DFT results

With r2SCAN, we obtain for Rh4Sn3Si [Pm] a σ_abs/V for a small spherical nanoparticle in water at λ = 400–700 nm of 17 μm²/μm³ and a σ_abs/V for a small spherical nanoparticle in water at λ = 700–1350 nm of 4.8 μm²/μm³. Calculations on Sr₈CaCu₄Re₃O₂₄ [Pm3̄m, #221] with r2SCAN+U yield a shortest Re–O distance of 1.83 Å, a shortest Cu–O distance of 1.96 Å, a shortest Ca–O distance of 2.16 Å and a shortest Sr–O distance of 2.62 Å. Calculations on PrCr₂Si₂C [P4/mmm, #123] with r2SCAN yield an EFG tensor eigenvalue Vzz for Cr of -4.88 ×10²¹ V/m², a ηQ(Cr) of 0.40, a magnitude of e²qQ/h at the Cr site of 17.7 MHz, a highest nuclear quadrupole resonance frequency of chromium of 9.08 MHz, an EFG tensor eigenvalue Vzz for Si of 2.11 ×10²¹ V/m² and a ηQ(Si) of 0.00. Calculations on Sc2IrPt3Ge4 [P-4m2] with r2SCAN yield a reflectivity at 450 nm of 46 %, a reflectivity at 550 nm of 52 %, a reflectivity at 633 nm of 52 % and a reflectivity at 650 nm of 53 %.